Computed values

KRbSnI6 (Pc) by PBEsol+D3(BJ) (remark: doubtful: it includes the strain energy of another functional's geometry) => ΔH_mix relative to K₂SnI₆ (P21/c) and Rb₂SnI₆ (P21/c) 2.222 meV/atom